Calculated properties

r²SCAN predicts that CaPd₇ (P6₃/mmc, no. 194) (remark: the magnetic order is undecided) has a total magnetic moment per atom of 0.1 μ_B/atom.

r²SCAN predicts that PbZn2O4 (Cmmm) has a total magnetic moment per atom of 0.0 μ_B/atom.

r²SCAN gives LiTlMgGeSe₄ (I-4, no. 82) a total magnetic moment per atom of 0.0 μ_B/atom.

r²SCAN predicts that Mg16Ge10Si6AsN31 (P1) has a total magnetic moment per atom of 0.0 μ_B/atom.

HSEsol gives CdZn15Ge15Sb32Po (P-4) a total magnetic moment per atom of 0.0 μ_B/atom.

HSEsol gives LiGdMg14Se16 (I4/mmm) (remark: the magnetic order is undecided) a total magnetic moment per atom of 0.2 μ_B/atom.

r²SCANh predicts that PtGe11O24 (C2/c) has a total magnetic moment per atom of 0.0 μ_B/atom.

r²SCAN gives Zr₆Ni₇Sn₆ (P-4m2, no. 115) a total magnetic moment per atom of 0.0 μ_B/atom.

r²SCAN predicts that LiCuO₂ (C2/m, no. 12) has a total magnetic moment per atom of 0.0 μ_B/atom.

r²SCAN+rVV10 gives Mg₄SnAs₄ (P-43m, no. 215) a total magnetic moment per atom of 0.0 μ_B/atom.

r²SCAN predicts that Ti₂BO (I4₁/amd, no. 141) (remark: the magnetic order is undecided) has a total magnetic moment per atom of 0.0 μ_B/atom.

r²SCAN gives MgRu30Zn4Si (P-1) a total magnetic moment per atom of 0.0 μ_B/atom.